DFT results

[DFT-PBEsol] rhombohedral Co3GeSnS2 (R-3m, no. 166), no spin: density of states within about 0.4 eV of the Fermi energy = 0.578 states/eV per atom, E − E(FM start) = 1.07 meV per Co atom